DFT results

Q: What does r2SCAN give for KRhHfS3 (P21/m)?
A: The unscreened Drude ħω_p is 1.90 eV, the lowest unscreened intraband plasma energy over electric-field directions is 0.24 eV, the lowest plasmon frequency is 1.76 eV, the onset of interband transitions is 0.44 eV, the width of the transparent region above the plasmon frequency is 0.00 eV and the total solar absorptance of an opaque surface is 70 %.

Task: estimate the r2SCAN result for TbCuSi (No. 194).
Answer: unscreened Drude ħω_p 2.89 eV, lowest unscreened intraband plasma energy over electric-field directions 2.00 eV, lowest plasmon frequency 15.16 eV, −ε′/ε″ (633 nm) 0.57, total solar absorptance of an opaque surface 46 % and luminous transmittance T_lum for a 10 nm thin film 45 %

Task: estimate the r2SCAN result for LaAmO4 (No. 166).
Answer: unscreened Drude ħω_p 1.54 eV, lowest unscreened intraband plasma energy over electric-field directions 0.32 eV, lowest plasmon frequency 13.95 eV, total solar absorptance of an opaque surface 77 %, luminous transmittance T_lum for a 10 nm thin film 70 % and hyperbolic bandwidth 0.00 eV

Q: What does r2SCAN give for Sc5S6 (No. 12)?
A: The unscreened Drude ħω_p is 4.22 eV, the lowest unscreened intraband plasma energy over electric-field directions is 3.76 eV, the lowest plasmon frequency is 1.97 eV, the width of the transparent region above the plasmon frequency is 0.74 eV, the −ε′/ε″ (633 nm) is 0.02 and the total solar absorptance of an opaque surface is 52 %.

Q: What does r2SCAN give for LaAgSn2 (No. 63)?
A: The unscreened Drude ħω_p is 3.44 eV, the lowest unscreened intraband plasma energy over electric-field directions is 2.16 eV, the lowest plasmon frequency is 12.17 eV, the −ε′/ε″ (633 nm) is 0.10, the total solar absorptance of an opaque surface is 41 % and the luminous transmittance T_lum for a 10 nm thin film is 25 %.

Q: What does r2SCAN give for ScNb5C6 (C2/m)?
A: The unscreened Drude ħω_p is 5.25 eV, the lowest unscreened intraband plasma energy over electric-field directions is 4.85 eV, the lowest plasmon frequency is 18.09 eV, the total solar absorptance of an opaque surface is 45 %, the luminous transmittance T_lum for a 10 nm thin film is 46 % and the hyperbolic bandwidth is 0.00 eV.

Task: estimate the r2SCAN result for Ca3Mg7Rh4 (No. 12).
Answer: unscreened Drude ħω_p 3.43 eV, lowest unscreened intraband plasma energy over electric-field directions 3.36 eV, lowest plasmon frequency 9.91 eV, −ε′/ε″ (633 nm) 0.59, total solar absorptance of an opaque surface 34 % and luminous transmittance T_lum for a 10 nm thin film 30 %

Q: What does r2SCAN give for Co2PdPt (No. 65)?
A: The unscreened Drude ħω_p is 6.47 eV, the lowest unscreened intraband plasma energy over electric-field directions is 6.13 eV, the lowest plasmon frequency is 22.87 eV, the −ε′/ε″ (633 nm) is 0.39, the total solar absorptance of an opaque surface is 31 % and the luminous transmittance T_lum for a 10 nm thin film is 17 %.